First-principles data

We ran r2SCAN on a (101)-oriented Ti₅AlSb₂ surface (No. 140) (4.6-Å-thick slab) and found that its average nearest-neighbour interatomic distance is 2.694 angstrom, its distance between the top and bottom atomic planes of the slab is 3.432 angstrom and its minimum interatomic distance is 2.561 angstrom.

We ran rVV10 on the neutral selenium vacancy (V_Se) (6-fold site) in Sb₃Se₄ (No. 166) (49-atom supercell) and found that its density of states N(E) averaged over approximately EF ± 0.4 eV is 0.308 states/eV per atom.